crystal & symmetry & theory & remark & CBM effective mass [m₀] \\
\hline
Pb3HgSTe3 & Amm2 & DFT-r2SCAN & doubtful & 0.24 \\
Ga2AsPS6Se2 & P1 & r²SCAN+D3(BJ) & - & 0.95 \\
Nb2Co2GaSb & I-42d & vdW-DF2 & doubtful & 0.29 \\
BaSrZnF6 & Imm2 & GLLB-SC & - & 0.79 \\
In5AlP3As3 & P3m1 & DFT-HSE06 & - & 0.07 \\
Ba4NaCuO6 & C2/m & vdW-DF3-opt2 & doubtful & 4.15 \\
Zn3Se2Te & Imm2 & DFT-r2SCAN & - & 0.12 \\
Rb2CdF2Br2 & I4/mmm & DFT-HSE06 & - & 0.42 \\
La3O4At & P4/mmm & SG4 & - & 0.28 \\
ordered Sc0.625Ga0.375N & P4mm & DFT-PBEsol & doubtful & 0.24 \\
SrSnS2 & R-3m & DFT-PBEsol & - & 0.26 \\
K2CdO2 & I4/mmm & DFT-r2SCAN & - & 0.74 \\